Calculated properties

DFT (r2SCAN) predicts that a near-interface dangling-bond defect on a Si atom bonded to two other Si atoms and one O, in La-doped HfO2/SiO2 on (001) silicon (0.4 Å into the Si from interface 4, the lower (001) face of Si against SiO2, total charge 0, reaction: Si• + H2 → Si-H + H) (remark: one path at one site in one model; the same calculation in HSE06 missed its lab check) has a ΔE_rxn (separated reactants → separated products) of 1.00 eV. r2SCAN+rVV10 predicts that a Si dangling bond (Si_2Ge≡Si•) near the interface between nitrided SiO2 and Si0.75Ge0.25(110) strained to the Si lattice (0.9 Å into the Si0.75Ge0.25 from interface 2, total charge 0, reaction: Si• + H2 → Si-H + H) (remark: one path at one site in one model; the same calculation in HSE06 missed its lab check) has a ΔE_rxn (separated reactants → separated products) of 1.21 eV. DFT (r2SCAN) predicts that dangling bond on a silicon atom with two Si and one O nearest neighbors, in the vicinity of the HfO2/Si(001) interface (0.6 Å into the Si from interface 2, the lower (001) face of Si against HfO2, total charge 0, reaction: Si• + H2 → Si-H + H) (remark: one path at one site in one model; the same calculation in HSE06 missed its lab check) has a ΔE_rxn (separated reactants → separated products) of 1.06 eV. DFT (r2SCAN) predicts that an N dangling bond (backed by two Si) near the interface of Si3N4 on the polar faces of GaN (1.8 Å into the amorphous Si3N4 from interface 2, the N face, (000-1), of GaN against Si3N4, total charge 0, reaction: N• + H2 → N-H + H) (remark: one path at one site in one model; not checked against measurements) has a ΔE_rxn (separated reactants → separated products) of 0.01 eV. LC-ωPBE predicts that an unsaturated bond on a Si atom bonded to three O atoms, close to the interface of SiO2 on Si(110) (4.3 Å into the amorphous SiO2 from interface 2, total charge 0, reaction: Si• + HCl → Si-Cl + H) (remark: one path at one site in one model; not checked against measurements) has a ΔE_rxn (separated reactants → separated products) of -0.20 eV. DFT (r2SCAN) predicts that a threefold-coordinated Ge with two Si and one Ge neighbours and an unpaired dangling bond, near SiO2 on relaxed Si0.25Ge0.75(001) (0.9 Å into the Si0.25Ge0.75 from interface 1, total charge 0, reaction: Ge• + HCl → Ge-Cl + H) (remark: one path at one site in one model; not checked against measurements) has a ΔE_rxn (separated reactants → separated products) of 1.03 eV.